Computed values

Formula; Space group; System; Theory; Remark; Net spin on all the Hf atoms [electrons]; Net spin on all the O atoms [electrons]; Net spin on all the Sr atoms [electrons]
monoclinic HfO2; P21/c; Sr on Hf's site next to a vacancy of O, charge +1, spin 1/2, on the O site with 3 Hf at a mean 2.08 Å, about C1 symmetry; DD-PBE0 on HSE06 geometries; this charge is never the stable one; -0.03; 1.02; 0.01